DFT results

Task: estimate the Boltzmann equation in PET-MAD, on a structure that the potential relaxed and DFT didn't result for LiTaS2 (space group P63/mmc) (temperature: 300).
Answer: share of the lattice thermal conductivity that is tunnelling between modes at 300 K by the Boltzmann equation in a learned potential 3 %, share of the heat-carrying phonons' scattering that is by four-phonon collisions at 300 K by the Boltzmann equation in a learned potential 18 % and free path beyond which half of the heat is carried at 300 K by the Boltzmann equation in a learned potential 19.0 nm